Simulation summary

We ran HSE06 on a pair made of substitutional magnesium on the aluminum site and substitutional carbon on the aluminum site in alpha-Al₂O₃ in R3̄c (remark: another spin is within 0.1 eV) and found that its net spin moment (charge +3) is 3 μB.
When substitutional magnesium on the copper site in CuHg₂AlS₄ in I4̄ is calculated with HSE06, the transition level above valence band (+1/0) is 1.33 eV and the transition level below conduction band (+1/0) is 0.00 eV.
When the MnSnGeO₆ (1 0 0) surface in P4₂nm (2 O termination above O) is calculated with r2SCAN+U, the surface energy is 1.26 J/m2.
We ran r2SCAN+U on the double perovskite Y₂NiMnO₆ (1 0 1̄) surface (O termination above O and O, from the bulk band edges) and found that its electron affinity is 3.92 eV.
When orthorhombic PdS₂ in Pbca is calculated with r2SCAN+rVV10, the energy above hull is 0.0 meV/atom, the cohesive energy is 3.88 eV/atom and the density is 4.95 g/cm³. In the lab, PdS2 (Pbca) shows a density of 4.71 g/cm³ (orthorhombic).
When Cl on O's site in tetragonal scheelite BiVO4 in I41/a is calculated with HSE06, the transition level above valence band (+1/0) is 1.88 eV and the transition level below conduction band (+1/0) is 1.41 eV.
When a random mixed crystal of MgMo₀.₅Cr₀.₅O₄ in C2/m is calculated with r²SCAN, the mixing energy is 4.2 meV/atom, the interaction parameter is 0.101 eV per shared site, the density is 3.49 g/cm³ and the volume above Vegard's law is 0.1 %.
We ran r2SCAN with HSE06 band edges on Sn on Sb's site in MgTa2Ir3Sb3 in Cc (site 4a at 0.25 0.25 0.26, in the growth that favours it most) and found that its formation energy with Fermi level at valence band top (charge 0) is 0.45 eV and its formation energy with Fermi level at valence band top (charge -1) is 0.49 eV.
We ran r²SCAN on the WAl₄ (0 1 0) surface in Cm (W termination above Al) and found that its work function is 4.42 eV.
We ran HSE06 on the (103) surface of NbN in I41md (ending in Nb over NbN, from the bulk band edges) and found that its electron affinity is 3.75 eV.
We ran r2SCAN with HSE06 band edges on substitutional oxygen on the phosphorus site in K₂LiAlP₂ in Ibam (in the growth limit that most favours this defect) and found that its formation energy with Fermi level at valence band top (charge +1) is 0.12 eV.
We ran r2SCAN+rVV10 with HSE06 band edges on interstitial Cu in Sn(PF6)F in P1 (in the growth that favours it most) (remark: further charges may be stable) and found that its formation energy with Fermi level in mid gap is 1.89 eV.
When the RbC₂N₇O₆ (0 0 1) surface in P1̄ (O termination above N, from the bulk band edges) is calculated with r²SCAN, the electron affinity is 5.02 eV.
When the (10-11) surface of RbYO2 in R-3m (ending in half a plane of Rb over O) is calculated with r²SCAN, the surface energy is 0.80 J/m2.
We ran DD-RSH-CAM on Al on Si's site in Ca4Si2O7F2 in P21/c (site 4e at 0.23 0.19 0.63) and found that its transition level above valence band (0/-1) is 2.98 eV and its transition level below conduction band (0/-1) is 5.94 eV.
When the eta-TiNi₃ (101̄0) surface (2 Ni termination above Ti₂Ni₂) is calculated with r²SCAN, the work function is 4.92 eV.
When substitutional tin on the indium site in ZnIn₂Te₃Se in P1 (at (0.24, 0.76, 0.48), Wyckoff 1a) is calculated with r2SCAN+rVV10 with HSE06 band edges, the zero phonon line (hole capture at charge 0) is 1.06 eV, the relaxation energy (hole capture at charge 0) is 0.34 eV, the mean phonon energy (hole capture at charge 0) is 15 meV, the lower bound on the Huang Rhys factor (hole capture at charge 0) is 22.5, the classical barrier to nonradiative capture (hole capture at charge 0) is 0.37 eV and the emission peak if radiative (hole capture at charge 0) is 0.72 eV.
When the ZnBeSe₂ (0 0 1) surface in P4̄m2 (a half-occupied layer of Be termination above Se) is calculated with r²SCAN, the empty surface states below conduction bottom is 0.38 eV and the tensile surface stress averaged over directions is -0.7 N/m.
When the MnAu₄ (1 2 1) surface in I4/m (MnAu₄ termination above MnAu₄) is calculated with r²SCAN, the work function is 4.89 eV.
We ran r2SCAN with HSE06 band edges on substitutional nitrogen on the silicon site in MnAlSi in I4mm (remark: further charges may be stable) and found that its unpaired electrons (charge +1) is 0.00, its unpaired electrons (charge -1) is 0.00, its unpaired electrons (charge -2) is 1 and its unpaired electrons (charge -3) is 2.
When a vacant aluminum site in BaAl₄O₇ in Pmn2₁ (4b position, fractional coordinates 0.25, 0.18, 0.47) is calculated with r2SCAN with HSE06 band edges (remark: further charges may be stable), the transition level above valence band (+2/+1) is 0.86 eV, the transition level below conduction band (+2/+1) is 5.20 eV, the transition level above valence band (+1/0) is 1.94 eV, the transition level below conduction band (+1/0) is 4.12 eV, the transition level above valence band (0/-1) is 2.15 eV and the transition level below conduction band (0/-1) is 3.91 eV.
When a vacant copper site in AgCuS in Cmcm (in the growth limit that most favours this defect) is calculated with r2SCAN with HSE06 band edges, the formation energy with Fermi level in mid gap is -0.05 eV.
We ran r2SCAN with HSE06 band edges on the osmium self-interstitial in LiMg₄Os₂H₁₃ in P6₃/mmc (in equilibrium with the host's decomposition products) and found that its formation energy with Fermi level at valence band top (charge +4) is -3.42 eV, its formation energy with Fermi level at valence band top (charge +3) is -2.54 eV, its formation energy with Fermi level at valence band top (charge +2) is -1.51 eV, its formation energy with Fermi level at valence band top (charge +1) is 1.24 eV, its formation energy with Fermi level at valence band top (charge 0) is 3.48 eV and its formation energy with Fermi level at valence band top (charge -1) is 6.65 eV.
We ran r²SCAN on the CaScMg₆ (0001) surface in P6̄m2 (ScMg₃ termination above CaMg₃) and found that its work function is 3.76 eV.